Computed values

Formula, Symmetry, Case, Theory, Remark, Result
niobium nitride, P6̄m2, "O bound to the N vacancy, O adjacent to 6 Nb and 2 N", DFT (r2SCAN), -, "O vibrational energy ħω (lowest of three modes, frozen host lattice) 55 meV; O LVM energy (middle of 3 modes, fixed host) 56 meV; highest vibrational mode energy ħω of O (host atoms fixed) 56 meV"
the third transition state in the aqueous cleavage of the Ge-O bond of Ge(OH)3-OSiH3 (a cluster model of SiGe's oxide) by acid hydrolysis with H3O⁺, -, "4 further explicit waters, etchant at 1 mol/L, associative path; at this point: H transfer", B3LYP-D4/C-PCM, -, Ge–O distance to the leaving group 2.053 Å; unsigned wavenumber of the imaginary mode 546 cm^-1
alpha-aluminum oxide, -, "Os dopant on an Al site (Os_Al), charge +2, spin 3/2, about C3 symmetry, nucleus: O with 3 Al at 1.90 to 2.07 Å and 1 Os at 1.91 Å, 1.91 Å from the atom with the most spin, mean of 3 alike", PBEsol on HSE06 geometries, -, ¹⁷O isotropic hyperfine coupling constant -1.90 MHz; anisotropic ¹⁷O hyperfine coupling constant b (A∥ = a + 2b) 5.12 MHz; ¹⁷O quadrupolar coupling constant CQ -3.14 MHz; net unpaired spin inside the atomic Voronoi polyhedron 0.200 electrons
GaF₃ (011̄2) facet at its site of sixfold coordination, -, "reaction Ga(Me2amd)* + 2 F* → Ga vacancy + GaF2(Me2amd)(g) (Me2amd = N,N'-dimethylacetamidinate) at a top Ga atom (originally bonded to 6 F), 2.01 nm² slab cell", rev-vdW-DF2//r2SCAN+rVV10, not checked against measurements, desorption energy of the volatile etch product 4.37 eV
amorphous In-Ga-Zn-O (In:Ga:Zn = 10:1:1), -, "In atom (bonded to 6 O at 2.07 to 2.46 Å) (the lower in coupling of 2 such), undefected host, quenched structure no. 7", HSE06 on r2SCAN geometries, "such values missed their lab check, which had only other elements; a learned potential made the glass", ¹¹⁵In NMR quadrupolar coupling parameter C_Q -308 MHz
silicon-rich amorphous SiN:H containing 13 at.% hydrogen (modeled as Si₅₂N₅₆H₁₆), -, "reaction Si-H + NH3 → Si-NH2 + H2 of one molecule with one Si-H bond, averaged over 3 representative bonds", r2SCAN+rVV10, "barely checked against measurements; the glass is a bond-switching model; probably about 0.2 eV too low, to judge by coupled cluster on molecules; at some sites a higher saddle may lie on the way", energy of the activated complex relative to the free gas and the bare glass 1.41 eV
hexagonal gallium nitride, -, "Sn-Mn pair (Sn_Ga–Mn_Ga), total magnetic moment 3 μB for q = +2 and 4 μB for q = +1", DFT (r2SCAN), the pair isn't bound at some charges, mass-weighted structural difference ΔQ = (Σ mi ΔR_i²)^½ between charge states +2 and +1 1.45 amu^½ Å; maximum atomic displacement between charge states +2 and +1 0.14 Å
monoclinic HfO2, P21/c, "C on O's site next to Lu on Hf's site, charge 0, spin 1/2, on the O site with 3 Hf at a mean 2.08 Å, about C1 symmetry, nucleus: O with 3 Hf at 2.05 to 2.09 Å, 2.76 Å from the atom with the most spin", DD-PBE0 on HSE06 geometries, -, ¹⁷O isotropic hyperfine coupling constant -12.3 MHz; anisotropic ¹⁷O hyperfine coupling constant b (A∥ = a + 2b) -4.58 MHz; ¹⁷O quadrupolar coupling constant CQ -0.89 MHz; net unpaired spin inside the atomic Voronoi polyhedron 0.029 electrons
gaseous Ni(CH2CHCH2)(CH3CH2O), -, -, ωB97M-V//ωB97X-D3(BJ), -, singlet–triplet gap (ET − ES) 31.2 kJ mol⁻¹
bare ruthenium (0001) substrate, -, "band of the symmetric Ru-Ti stretch of Ti bonded to two Cl and four Ru (mixed with the symmetric Ti-Cl stretch of Cl bonded to Ru and Ti; one mode per cell) at the reacting site before the step TiCl2* → TiCl* + Cl* (earlier: TiCl4 dissociates at its bond to Cl, then the fragment gives Cl to the face), 1.0 nm² per periodic cell", DFT (PBEsol), -, mean bond length ⟨r⟩ of the stretching bonds 2.424 Å
4H-silicon carbide, P6₃mc, "Ti-F pair (Ti_Si–F_C), minimum-energy configuration at every charge state", DD-r2SCAN, not checked against measurements, "lowest principal value of the force dipole tensor at defect charge q = +1, Fermi level at the top of the valence band (positive when it dilates the crystal) 1.5 eV; elastic dipole P_mid (intermediate eigenvalue, positive for outward expansion of the crystal), charge +1, EF = VBM 8.5 eV; highest elastic dipole principal value for the defect with charge +1, Fermi level at the top of the valence band (expansion positive) 21.7 eV"
"gallium zinc oxide (amorphous, 2 Ga per 1 Zn)", -, "O atom (of a hydroxyl; neighbours Ga at 1.90 Å (which has 4 O), Zn at 2.11 Å (5 O), Zn at 2.14 Å (5 O); H at 1.000 Å; 1.0 Å from the defect) at interstitial H (charge +1; as a hydroxyl; nearest metals Ga at 2.3 Å, Zn at 2.4 Å, Ga at 2.5 Å, Ga at 2.5 Å and Zn at 2.6 Å)", r2SCAN with a full core hole, such values missed their lab check; a learned potential made the glass, "O K-edge XANES onset shift (same atom, with defect minus without) 1.85 eV; O K-edge XANES centroid shift (same atom, with defect minus without) 0.59 eV"